Formula, Space group, Functional, Volume [Å³ per atom]
Mn2Ni3Au3, P-4m2, PBEsol, 13.6